Simulation summary

ScAg2Ge [P4/mmm]
functional: HSE06 hybrid DFT
bulk modulus B0: 85 GPa

GePb2Si2C4Sn [P1], -1% uniaxial strain along [001]
functional: PET-MAD-S 1.6 (machine-learned potential)
E_strain: 0.991 meV atom⁻¹
stress along the uniaxial loading direction (positive for tension): -1.956 GPa

AlCoIrTi [F-43m], at 4 GPa
functional: HSE06 hybrid DFT
net magnetic moment μ: 0.25 Bohr magnetons per atom

Zr2Pt2GePb [R3m]
functional: DFT (PBEsol)
mean atomic volume: 20.7 A^3/atom